Calculated properties

| Compound | Symmetry | Theory | High-frequency dielectric constant ε<sub>∞</sub> (r2SCAN) |
|---|---|---|---|
| cubic cesium mercury zinc fluoride Cs<sub>2</sub>HgZnF<sub>6</sub> | Fm-3m | r²SCAN | 2.82 |